DFT results

Calculations on an O atom (bonded to 1 In, 1 Ga and 2 Zn; to 2 In and 2 Zn without the defect; 1.90 Å from the defect) at an O vacancy (charge 0; the missing O was bonded to 2 In, 1 Ga and 1 Zn; nearest metals In at 1.9 Å, Zn at 2.0 Å, Ga at 2.0 Å, In at 2.1 Å and Zn at 3.3 Å) in amorphous InGaZnO₄ (a-InGaZnO₄) with HSE06 on r²SCAN geometries (remark: such values missed their lab check; a learned potential made the glass) yield a quadrupole coupling C_Q of ¹⁷O of 3.01 MHz.